DFT results

At the HSE06//r²SCAN+rVV10 level, Br-substituted AlN(0001) (9.0 NH2 replaced per nm², top Al initially 75% NH2-capped and 25% NH3-capped) (1.00 nm^2 surface supercell) (remark: a rebuilt layer, which a real surface needn't reach; the polar slab has an unscreened field) shows a shift of the vacuum level from the unmodified surface (against the potential deep in the slab) of 2.57 eV. At the RPBE//r²SCAN+rVV10 level, Cl-adsorbed Si(100) (θ = 6.8 Cl/nm², clean starting surface: p(2×2), buckled dimers) (1.18 nm^2 surface supercell) (remark: r2SCAN+rVV10 missed its lab check on level shifts) shows a shift of the vacuum level from the unmodified surface (against the potential deep in the slab) of 0.68 eV. At the rev-vdW-DF2//r²SCAN+rVV10 level, β-Si3N4(0001) with 6.0 NH2 and 6.0 NH per nm², after replacing 6.0 NH2 per nm² by F (1.50 nm² cell) shows a shift of the vacuum level from the unmodified surface (against the potential deep in the slab) of 1.98 eV. At the r²SCAN+rVV10 level, HCl-covered rutile TiO2(110) (5.2 HCl/nm², initially bare) (1.15 nm^2 surface supercell) (remark: a rebuilt layer, which a real surface needn't reach; sensitive to the slab's thickness) shows a shift of the vacuum level from the unmodified surface (against the potential deep in the slab) of 0.47 eV. According to rev-vdW-DF2//r²SCAN+rVV10, the reconstructed fluorinated wurtzite ZnO(10-10) surface bearing F, after adsorption of 3.0 HF molecules per nm² (1.34 nm^2 surface supercell) (remark: a rebuilt layer, which a real surface needn't reach) has a shift of the vacuum level from the unmodified surface (against the potential deep in the slab) of -0.48 eV. At the HSE06//r²SCAN+rVV10 level, hydroxylated monoclinic HfO2(001), with 7.6 bridging OH per nm², after adsorbing 3.8 HCl per nm² (1.05 nm² cell) shows a shift of the vacuum level from the unmodified surface (against the potential deep in the slab) of 1.21 eV. At the RPBE//r²SCAN+rVV10 level, F-terminated bixbyite In2O3(111) (fluorinated, 3.4 bridging F nm⁻²) with an additional 0.6 HF nm⁻² adsorbed (1.78 nm^2 surface supercell) shows a shift of the vacuum level from the unmodified surface (against the potential deep in the slab) of -0.15 eV. At the r²SCAN+rVV10 level, hydroxylated monoclinic ZrO2(-111), with 4.5 bridging OH per nm², after replacing 4.5 OH per nm² by F (1.33 nm² cell) shows a shift of the vacuum level from the unmodified surface (against the potential deep in the slab) of 0.84 eV.